Simulation summary

Q: What does DFT-HSE06 give for V_Si near the interface of 4H-SiC with SiO₂ on both polar c-plane faces (interface 2: SiO₂ on C-face 4H-SiC(0001̄), depth in SiC: 1.3 Å, nearest neighbors of site: 4 C) (remark: one site in one model; one charge is only metastable; the defect moves or rebonds away from this site; this method missed its lab check)?
A: The -1/-2 trap level above the valence band edge of 4H-SiC is 3.49 eV, the -1/-2 charge-transition level with respect to the 4H-SiC CBM, positive below it is -0.36 eV, the E(-1/-2) − EV, with EV of amorphous SiO₂ is 5.86 eV and the trap level (-1/-2) below EC of a-SiO₂ is 1.61 eV.